Computed values

Within PBEsol, an Au substitutional on Ga in wurtzite gallium mononitride in P6₃mc (q = -2) (remark: from a small supercell, whose images affect the defect strongly; rough, as an atom is too loosely held to be harmonic) is found to have an on-site force constant of Au (softest direction) of 3.2 eV/Å², an on-site force constant of Au (intermediate direction) of 3.8 eV/Å² and an on-site force constant of Au (stiffest direction) of 11.3 eV/Å².